Computed values

With DFT (r2SCAN), we obtain for tetragonal ZrZnGa2 (P4/mmm, no. 123) a bulk modulus B0 of 112 GPa. With DFT (r2SCAN), we obtain for monoclinic Sr2CdWO6 a bulk modulus B0 of 137 GPa. Calculations on NaGaCl4 (P212121) with DFT (r2SCAN) yield a bulk modulus B0 of 11 GPa. Calculations on TiFePt2 (I4/mmm) with DFT (r2SCAN) yield a bulk modulus B0 of 219 GPa. With DFT (r2SCAN), we obtain for orthorhombic Ba3TiIrO7 (Cmcm, no. 63) a bulk modulus B0 of 134 GPa. Calculations on Hf4CuGe4 (C2/m) with DFT (r2SCAN) yield a bulk modulus B0 of 144 GPa. Calculations on La2Rh5B4 (Fmmm) with DFT (r2SCAN) yield a bulk modulus B0 of 186 GPa. With r²SCAN+rVV10, we obtain for cubic Sc3SbTe3 (I4_132, no. 214) a bulk modulus B0 of 49 GPa. Calculations on rhombohedral PdAu4 (R-3m, no. 166) with DFT (r2SCAN) yield a bulk modulus B0 of 160 GPa. With r²SCAN+rVV10, we obtain for CuB2C8N8 (C2/m) a bulk modulus B0 of 22 GPa. Calculations on orthorhombic Gd11LuAl20O48 (F222, no. 22) with DFT (r2SCAN) yield a bulk modulus B0 of 185 GPa. With DFT (r2SCAN), we obtain for rhombohedral calcium magnesium oxide (R-3m, no. 166) a bulk modulus B0 of 136 GPa. With DFT (r2SCAN), we obtain for rhombohedral Zr3Pd4 (R-3, no. 148) a bulk modulus B0 of 156 GPa. Calculations on LiTeBr4 (P-1) with r²SCAN+rVV10 yield a bulk modulus B0 of 13 GPa. Calculations on triclinic Ga8Si7CO28 (P1, no. 1) with DFT (r2SCAN) yield a bulk modulus B0 of 130 GPa. With DFT (PBEsol), we obtain for orthorhombic La3Co (Pnma, no. 62) a bulk modulus B0 of 39 GPa.